Calculated properties

At the PBEsol level, a Bi-on-Hf substitution in Mg$_{2}$GeHfO$_{6}$ in R3 (1 in 4) shows a substitutional energy of 7.82 eV.

At the PBE+D3(BJ) level, an As-on-Te substitution in Cd$_{2}$SeTe in P3m1 (1 in 9) (remark: doubtful: it includes the strain energy of another functional's geometry) shows a substitutional energy of 1.35 eV.

According to PBE+D3(BJ), an As-on-Se substitution (next to 3 Ga) in GaIn$_{3}$Te$_{2}$Se$_{2}$ in P3m1 (1 in 8) has a substitutional energy of 0.97 eV.

According to PET-OMat-S (machine-learned potential), a Pb-on-Al substitution in AlB$_{2}$ (aluminium diboride) in P6/mmm (1 in 18) has a substitutional energy of 5.07 eV.

At the LDA level, a N-on-O substitution in α-aluminum(III) oxide (1 in 24) (remark: doubtful: it includes the strain energy of another functional's geometry) shows a substitutional energy of 5.81 eV.

At the r2SCAN+rVV10 level, a Sb-on-Te substitution (next to 3 W) in MoWTe$_{4}$ in P$\bar{6}$m2 (1 in 16) shows a substitutional energy of 1.29 eV.

At the optB88-vdW level, an Au-on-Pd substitution in pyrite-type palladium diselenide (1 in 8) (remark: doubtful: it includes the strain energy of another functional's geometry) shows a substitutional energy of 1.06 eV.

At the r2SCAN level, a Cd-on-Ga substitution (site 2 of 2) in AlGa$_{2}$ScO$_{6}$ in R3 (1 in 8) (remark: doubtful: it includes the strain energy of another functional's geometry) shows a substitutional energy of 4.51 eV.